{"formula": "tetragonal La4Pd2Zn2BC", "sg": "I4/mmm", "case": "-1.2% uniaxial strain along [100]", "xc": "r2SCAN+SOC", "D(E) averaged from about 0.2 eV below to about 0.2 eV above EF [states/eV per atom]": 0.581, "strain energy Es [meV atom⁻¹]": 0.573, "uniaxial stress (tension positive) [GPa]": -0.643}
{"formula": "monoclinic NbAl5", "sg": "Cm", "xc": "GAM", "D(E) averaged from about 0.2 eV below to about 0.2 eV above EF [states/eV per atom]": 0.401}
{"formula": "rhombohedral In4NP3", "sg": "R3m", "case": "+3% biaxial strain in the (0001) plane, other dimensions held", "xc": "HSE06", "remark": "doubtful: the average over energy may be far from the value at the Fermi level itself, and can even change the other way", "D(E) averaged from about 0.2 eV below to about 0.2 eV above EF [states/eV per atom]": 0.034}
{"formula": "cubic HfCu4Pt", "sg": "F-43m", "xc": "HSE06", "D(E) averaged from about 0.2 eV below to about 0.2 eV above EF [states/eV per atom]": 0.312}
{"formula": "tetragonal CoNiZn2", "sg": "P4/mmm", "xc": "PBEsol+SOC", "D(E) averaged from about 0.2 eV below to about 0.2 eV above EF [states/eV per atom]": 0.976, "largest local magnetic moment (spin contribution) [μ_B]": 1.050, "magnitude of the largest atomic orbital magnetic moment [μ_B]": 0.086}
{"formula": "monoclinic FeNi2Te4", "sg": "C2/m", "case": "+2% biaxial strain in the (001) plane", "xc": "PBEsol", "D(E) averaged from about 0.2 eV below to about 0.2 eV above EF [states/eV per atom]": 0.853, "strain energy Es [meV atom⁻¹]": 8.364, "direction-averaged in-plane stress σip (positive for tension) [GPa]": 3.373}
{"formula": "WNbMo6", "sg": "Amm2", "xc": "SOGGA", "D(E) averaged from about 0.2 eV below to about 0.2 eV above EF [states/eV per atom]": 0.553}
{"formula": "C15 TiCr2", "case": "+1% uniaxial strain along [111], other dimensions held", "xc": "HSE06", "D(E) averaged from about 0.2 eV below to about 0.2 eV above EF [states/eV per atom]": 0.332, "strain energy Es [meV atom⁻¹]": 1.422, "uniaxial stress (tension positive) [GPa]": 3.519}